Simulation summary

Within ωB97M-V//ωB97X-D3(BJ), the fragmentation of gaseous AsH(SiH<sub>3</sub>) into AsH and SiH<sub>3</sub>⁻ upon electron capture (remark: not checked against measurements) is found to have a reaction threshold energy from thermochemistry at 0 K of 1.17 eV.

Within r2SCAN-D4//ωB97X-D3(BJ), the gas-phase dissociative ionization e⁻ + Sn(NMe2) → Sn + NMe2⁺ + 2 e⁻ (remark: not checked against measurements; an atom's spin-orbit lowering may be too small; a ground state's spin is unsure; the ion is taken intact, though it has a lower isomer) is found to have a reaction threshold energy from thermochemistry at 0 K of 11.05 eV.

the gas-phase EI fragmentation pathway PH<sub>2</sub> + e⁻ → PH + H⁺ + 2e⁻ was studied in r2SCAN-D4//ωB97X-D3(BJ) (remark: not checked against measurements), where its reaction threshold energy from thermochemistry at 0 K equals 16.85 eV.

the gas-phase ion-pair formation e⁻ + Si(nPr)(OMe)3 → Si(nPr)(OMe)2⁺ + OCH3⁻ + e⁻ was studied in PBE0-D3(BJ)//ωB97X-D3(BJ) (remark: not checked against measurements), where its reaction threshold energy from thermochemistry at 0 K equals 9.37 eV.